First-principles data

HSE06 run on an O vacancy near the interface of amorphous Al2O3 on amorphous SiO2, 4.1 Å into the amorphous Al2O3 from interface 2, at a site bonded to 3 Al (remark: one site in one model; shallow levels aren't counted; includes a wider rearrangement of the stack; a lower structure may be missing) finished: stable charge state at the VBM of amorphous Al2O3 = 2 e, stable defect charge for the Fermi level at the bottom of the conduction band of amorphous Al2O3 = 0.00 e